Calculated properties

When Nb substituting for Ti in TiNi2ZnAl4 (space group I4/mmm) (1 in 4) is calculated with PET-MAD-S 1.6 (machine-learned potential), the energy of substitution is -0.08 eV. We ran LDA on selenium incorporated on the iodine sublattice (SeI) (site 2 of 4) in orthorhombic MoI3 (space group No. 59) (1 out of 24) (remark: doubtful: it includes the strain energy of another functional's geometry) and found that its energy of substitution is -2.46 eV. When niobium incorporated on the titanium sublattice (NbTi) in hexagonal TiCoSi (space group No. 189) (1 out of 9) is calculated with optPBE-vdW (remark: doubtful: it includes the strain energy of another functional's geometry), the energy of substitution is 0.50 eV. When carbon incorporated on the phosphorus sublattice (CP) in tetragonal ZrP2S6 (space group No. 84) (1 out of 8) is calculated with HSE06 (remark: doubtful: it includes the strain energy of another functional's geometry), the energy of substitution is 3.20 eV. When tungsten incorporated on the zirconium sublattice (WZr) in cubic Laves phase ZrCr2 (1 out of 8) is calculated with r²SCAN+rVV10 (remark: doubtful: it includes the strain energy of another functional's geometry), the energy of substitution is 0.20 eV. When zinc incorporated on the indium sublattice (ZnIn) (next to 4 As) in orthorhombic In3Ga2As2Sb3 (space group No. 22) (1 out of 9) is calculated with PBEsol, the energy of substitution is 0.38 eV. We ran HSE06 on Ga substituting for Fe in tetragonal Fe2B (space group I4/mcm) (1 in 16) (remark: doubtful: it includes the strain energy of another functional's geometry) and found that its energy of substitution is 1.03 eV. We ran PET-MAD-S 1.6 (machine-learned potential) on germanium incorporated on the gallium sublattice (GeGa) in orthorhombic In2GaP2Sb (space group No. 44) (1 out of 5) and found that its energy of substitution is 0.90 eV. We ran OFR2 on cobalt incorporated on the nickel sublattice (CoNi) (site 1 of 2) in tetragonal Ni2CuAl (space group No. 119) (1 out of 16) (remark: doubtful: it includes the strain energy of another functional's geometry) and found that its energy of substitution is 0.53 eV. When boron incorporated on the carbon sublattice (BC) (site 7 of 8) in monoclinic W3Si5C8 (space group No. 6) (1 out of 16) is calculated with PET-MAD-S 1.6 (machine-learned potential), the energy of substitution is 0.75 eV. When lead incorporated on the lithium sublattice (PbLi) (site 2 of 2) in monoclinic Li3AlGa2O6 (space group No. 12) (1 out of 12) is calculated with PBEsol, the energy of substitution is 7.51 eV. When Ni substituting for Ir (next to 6 Ir, 4 Mg and 4 Zr) in MgZr2Ir3 (space group P4/mmm) (1 in 12) is calculated with optB88-vdW (remark: doubtful: it includes the strain energy of another functional's geometry), the energy of substitution is 0.93 eV. We ran PET-MAD-S 1.6 (machine-learned potential) on Y substituting for Au in delta-AuSn (space group P63/mmc) (1 in 16) and found that its energy of substitution is -0.36 eV. When bromine incorporated on the selenium sublattice (BrSe) (site 6 of 7) in trigonal Sn3GeSSe7 (space group No. 156) (1 out of 21) is calculated with r²SCAN+D3(BJ), the energy of substitution is -0.31 eV. We ran r²SCAN+D3(BJ) on Zr substituting for Sc in Sc2Pt5Ge (space group Pbam) (1 in 8) and found that its energy of substitution is 0.81 eV. We ran SG4 on silver incorporated on the platinum sublattice (AgPt) in tetragonal SrPtGa3 (space group No. 107) (1 out of 5) (remark: doubtful: it includes the strain energy of another functional's geometry) and found that its energy of substitution is 1.39 eV. We ran LDA on selenium incorporated on the arsenic sublattice (SeAs) (site 3 of 4) in orthorhombic Ga6Al2As7Sb (space group No. 25) (1 out of 14) (remark: doubtful: it includes the strain energy of another functional's geometry) and found that its energy of substitution is 0.39 eV. When Ir substituting for Ru (site 1 of 2) in Ru2CoNiAl4 (space group P4/mmm) (1 in 8) is calculated with r2SCAN (remark: doubtful: it includes the strain energy of another functional's geometry), the energy of substitution is -0.59 eV. We ran HSE06+D3(BJ) on Nb substituting for Mo in TaWMo2Se8 (space group Imm2) (1 in 4) (remark: doubtful: it includes the strain energy of another functional's geometry) and found that its energy of substitution is -0.65 eV. We ran r²SCAN+D3(BJ)-ATM on Cl substituting for Te (6-fold site) in Bi3Te2S (space group P-3m1) (1 in 12) and found that its energy of substitution is -0.55 eV. We ran HSE06 on aluminum incorporated on the gallium sublattice (AlGa) in rhombohedral TlGaF6 (space group No. 148) (1 out of 4) (remark: doubtful: it includes the strain energy of another functional's geometry) and found that its energy of substitution is -3.67 eV. When arsenic incorporated on the phosphorus sublattice (AsP) in rock salt PuP (1 out of 16) is calculated with r2SCAN (remark: doubtful: the cell isn't fully relaxed), the energy of substitution is -0.52 eV. When Sn substituting for Ge in Sc5Ge2Te2 (space group Cmce) (1 in 8) is calculated with r²SCAN+SOC (remark: doubtful: it includes the strain energy of another functional's geometry), the energy of substitution is 0.68 eV. When selenium incorporated on the oxygen sublattice (SeO) (site 3 of 5) in orthorhombic BaTiO3 (space group No. 20) (1 out of 18) is calculated with r2SCAN (remark: doubtful), the energy of substitution is 4.61 eV.